With r²SCAN, we obtain for a (001) slab of ullmannite-type BiIrSe (6.3 Å film) an electron affinity χ of 4.30 eV.

With GGA-PBEsol, we obtain for a (001) slab of tetragonal Au2CaMg4 (space group P42/mnm, tetragonal) (4.4 Å film) a specific surface energy of 0.91 J/m2.

Calculations on Sn incorporated on the Ta sublattice in M'-GdO4Ta (1 in 4) with GGA-PBEsol yield a substitution energy of 6.72 eV.

With r²SCAN, we obtain for the (110) surface of WCu4Al3 (space group P4/mmm) (7.8 Å film) a vacuum work function of 4.52 eV.